PBEsol run on Ru monovacancy on the Al termination of Os₂Al₃-type Ru₂Al₃(001), ideal surface with the energetically preferred termination (remark: the same calculation in r2SCAN missed its lab check on pure metals' adatoms; uses lower magnetic states in which it wasn't relaxed) finished: migration barrier = 3.07 eV, activation energy of diffusion, formation plus migration (stoichiometric crystal at 300 °C) = 4.62 eV
rev-vdW-DF2 run on the reaction SiClF3* → SiF3* + Cl* on Si-terminated C54-TiSi2(111) (remark: not checked against measurements) finished: reaction energy (each species adsorbed separately) = -0.49 eV
HSE06 ΔSCF on r²SCAN+rVV10 geometries run on α-cristobalite SiO2(101) with 4.9 single silanols per nm², F atom (bonded to Al; accepting 2 H bonds from O) of intact adsorbed AlMe2F, coverage 0.61 per nm² (remark: its lab check passed, but had no case like this) finished: core-level F 1s binding energy (from the vacuum level of the adsorbate-free surface, calibrated to one measured line) = 691.06 eV
r²SCAN ΔSCF on r²SCAN+rVV10 geometries run on pristine (-111) facet of m-ZrO₂, surface O atom (bonded to 3 Zr, and to Hf of the adsorbate; 0.6 Å below the adsorbate-free surface's top heavy atom) beside the adsorbed product of the step Hf(NEtMe)4 → Hf(NEtMe)3* + NEtMe*, areal coverage of 0.75 per square nanometer (remark: its lab check passed, but had no case like this; the product may have lower forms) finished: core-level O 1s binding energy (from the vacuum level of the adsorbate-free surface, calibrated to one measured line) = 535.56 eV, core-level O 1s binding-energy shift (relative to the substrate's own line) = 0.41 eV, initial-state part of the O 1s shift (relative to the substrate's own line) = 0.37 eV, final-state (screening) part of the O 1s shift (relative to the substrate's own line) = 0.04 eV
rev-vdW-DF2 run on AlFI3 adsorbed on Al/Ir-terminated IrAl(110) (remark: a bond is so stretched that an adsorbate may be little more than its pieces; some starts fell apart, so it may be short-lived) finished: shortest bond from adsorbate Al to surface Ir = 2.52 Å, shortest bond from adsorbate Al to surface Al = 2.78 Å, shortest bond from adsorbate F to surface Al = 1.97 Å, shortest bond from adsorbate I to surface Ir = 2.75 Å, shortest bond from adsorbate I to surface Al = 2.92 Å, Al-F bond length within the adsorbate = 1.80 Å
optB88-vdW//rev-vdW-DF2 run on AlH(CH₃)₂I surface species on an Al₃Ti(110) slab with aluminum termination (remark: the same calculation in rev-vdW-DF2 missed its lab check; a bond is so stretched that an adsorbate may be little more than its pieces; some starts fell apart, so it may be short-lived) finished: formation energy (against Al(s), CH4(g), HI(g) and H2(g)) = -1.50 eV
r²SCAN on r²SCAN+rVV10 geometries run on (111)-oriented CoSi₂ with a bare surface ending in the atomic planes Si, Co, Si, C atom (bonded to 3 H and C; one of 2 alike) of intact adsorbed HNEt2, areal coverage of 0.91 per square nanometer (remark: the hole is probably overscreened in this small cell) finished: Bader charge of C (with the core hole, counting its charge) = -1.13 e, adsorbate's gain of Bader electrons with the core hole (which overstates the charge transfer) = 0.28
r²SCAN+rVV10 run on clean (111) facet of Pt, reaction HfCp2Cl2 → C10H9Cl2Hf* + H* (by C-H scission; HfCp2Cl2 = dichlorobis(cyclopentadienyl)hafnium), supercell area of 1.07 nm² (remark: this method missed its lab check on barriers; a lower path may exist; its electronic state is in doubt) finished: transition-state energy (relative to the separated reactants) = -1.21 eV
HSE06 run on one added water molecule (whole or as two hydroxyls) in amorphous InGaZnO4, at a site beside a void where it rests at charge 0 as two hydroxyls, with O bonded to In at 2.15 Å, In at 2.25 Å, Ga at 2.27 Å, and O bonded to Zn at 2.05 Å, Zn at 2.12 Å, In at 2.38 Å, Fermi level at the conduction band minimum, against water vapour (remark: a learned potential made the glass; not checked against measurements, and a related check on crystals missed; without dispersion; one site in one model) finished: formation energy (charge 0) = -0.28 eV
r²SCAN+rVV10 run on polar orthorhombic (Pca21) Hf0.5Zr0.5O2 with Sc on 6.25% of the cation sites and compensating vacancies on 1.56% of the O sites, (001) film at -1% biaxial strain, one quasi-random Hf15Zr15Sc2O63 cell finished: mean Bader charge of Sc = 2.11 e, mean Bader charge of Hf = 2.72 e, mean Bader charge of Zr = 2.69 e, mean Bader charge of O = -1.35 e
r²SCAN + T-matrix and Boltzmann transport run on 4H-SiC, Hᵢ defect, 4H phase, defects with charge +1, ignoring phonon scattering by free carriers, mean over crystal directions (remark: this method missed its lab check on dopants that give free carriers; the defect's scattering is probably a little low; rough, as an atom is too loosely held to be harmonic) finished: lattice thermal conductivity at 300 K (1e17 defects/cm³) = 426 W/(m K), lattice thermal conductivity at 300 K (1e18 defects/cm³) = 411 W/(m K), lattice thermal conductivity at 300 K (1e19 defects/cm³) = 356 W/(m K), lattice thermal conductivity at 300 K (1e20 defects/cm³) = 237 W/(m K), lattice thermal conductivity at 300 K (1e21 defects/cm³) = 108 W/(m K)
scalar-relativistic r²SCAN run on two-atom system of uncharged Al and Ca in free space, minimum-energy electronic state among those found finished: energy of the next electron configuration found above the lowest (0.15 Å apart) = 0.59 eV, energy of the next electron configuration found above the lowest (0.2 Å apart) = 0.52 eV, energy of the next electron configuration found above the lowest (0.25 Å apart) = 0.37 eV, energy of the next electron configuration found above the lowest (0.3 Å apart) = 0.14 eV, energy of the next electron configuration found above the lowest (0.35 Å apart) = 0.37 eV, energy of the next electron configuration found above the lowest (0.45 Å apart) = 0.40 eV